Task: estimate the r2SCAN+rVV10 result for orthorhombic LaTcB₂ [Amm2, #38].
Answer: mass per unit volume 6.48 g/cm^3, energy relative to competing phases 335 meV atom⁻¹, cohesive energy 6.01 eV per atom and DOS(EF) 0.42 per eV per atom